Computed values

We ran DFT (PBE) on cuprite-type disilver oxide (+1.2% shear strain between [001] and [110]) and found that its strain energy per atom is 0.026 meV/atom and its shear stress τ is 0.028 GPa.
We ran LDA+SOC on Pt (platinum) and found that its electronic density of states near the Fermi level (within about 0.2 eV) is 1.583 states/eV per atom and its average v_F is 4.069 10⁵ m/s.
We ran DFT-LDA on AuNiSn2 (space group P-6m2) (-3.6% biaxial strain in the (0001) plane, other dimensions held) and found that its electronic density of states near the Fermi level (within about 0.2 eV) is 0.362 states/eV per atom.
We ran r²SCANh on CdHgCl4 (space group No. 115) and found that its calculated bandgap energy is 3.09 eV.
When Pb2NiNb2O8 (space group No. 11) is calculated with PBE+U, the highest spin magnetic moment among all atomic sites is 1.770 Bohr magnetons.
When cubic potassium metaniobate is calculated with DFT (PBEsol), the calculated bandgap energy is 1.51 eV.
We ran WC on MnZnO2 (space group Pmc21) and found that its magnetic moment is 1.24 Bohr magnetons per atom.
We ran DFT (PBE) on GaAlP2 (space group No. 31) (remark: doubtful) and found that its effective mass of electrons is 0.36 m₀.